{"compound": "a shorted capacitor of polar (Pca21) HfO2 (111) between Ru(0001) electrodes", "system": "6 cation planes thick, hcp Ru strained to fit the film, abrupt single-domain model, polarization counted from cubic fluorite, with 1 O removed for each outermost cation at its top interface, polarized toward the top interface, at the interface that the polarization points away from", "method": "r²SCAN+rVV10", "remark": "not checked against measurements", "distance between the film's outermost cation plane and the first electrode plane [Å]": 2.88, "buckling of the interfacial electrode plane [Å]": 0.13, "QTAIM charge per unit area on the closer half of the electrode [e/nm²]": 1.06, "average Bader charge of the film's outermost O atoms [e]": -1.24, "maximum height of the film's O atoms above its outermost cation plane [Å]": 0.96}
{"compound": "tetragonal (P4mm) PbZr₀.₅Ti₀.₅O₃(001) sandwiched between short-circuited Ir(001) electrodes", "system": "17 cation planes thick, ending in (Zr,Ti)O2, ordered alloy, fcc Ir strained to fit the film, abrupt single-domain model, at the interface that the polarization points toward", "method": "r²SCAN+rVV10", "remark": "not checked against measurements", "distance between the film's outermost cation plane and the first electrode plane [Å]": 1.90, "buckling of the interfacial electrode plane [Å]": 0.00, "QTAIM charge per unit area on the closer half of the electrode [e/nm²]": -1.38, "average Bader charge of the film's outermost O atoms [e]": -1.21, "maximum height of the film's O atoms above its outermost cation plane [Å]": -0.33}
{"compound": "a shorted capacitor of tetragonal (P4mm) PbZr0.5Ti0.5O3 (001) between Ni(001) electrodes", "system": "16 cation planes thick, ending in (Zr,Ti)O2 below and PbO above, ordered alloy, fcc Ni strained to fit the film, single domain, polarized toward the top interface, at the interface that the polarization points toward", "method": "r²SCAN+rVV10", "remark": "not checked against measurements", "distance between the film's outermost cation plane and the first electrode plane [Å]": 2.22, "buckling of the interfacial electrode plane [Å]": 0.48, "QTAIM charge per unit area on the closer half of the electrode [e/nm²]": -0.48, "mean magnetic moment in the electrode's first plane [μB]": 0.64, "average Bader charge of the film's outermost O atoms [e]": -1.20, "maximum height of the film's O atoms above its outermost cation plane [Å]": -0.19}
{"compound": "short-circuited Pt(111)/Hf₀.₅Zr₀.₅O₂(111)/Pt(111) capacitor with the film in the ferroelectric Pca2_1 phase", "system": "6 cation planes thick, ordered alloy, fcc Pt strained to fit the film, abrupt single-domain model, polarization counted from cubic fluorite, with 1/2 H added for each outermost cation at its top interface, polarized toward the top interface, at the interface that the polarization points away from", "method": "r²SCAN+rVV10", "remark": "not checked against measurements; an electrode reconstructed", "distance between the film's outermost cation plane and the first electrode plane [Å]": 3.01, "buckling of the interfacial electrode plane [Å]": 0.15, "QTAIM charge per unit area on the closer half of the electrode [e/nm²]": 0.38, "average Bader charge of the film's outermost O atoms [e]": -1.21, "maximum height of the film's O atoms above its outermost cation plane [Å]": 1.08}